Computed values

1. Ge2PbC3, nanosheet, +2.4% biaxial strain in its plane: PBE (remark: doubtful) work function Φ 3.98 eV
2. SbVSe4, sheet, +1.6% uniaxial strain in its plane, at right angles to a shortest lattice vector: PBE work function Φ 5.30 eV